- rock-salt NbC in Fm-3m, cubic, compare: mixture: RPBE against the same mixture RPBE formation energy with respect to the mixture of competing phases 33 meV/atom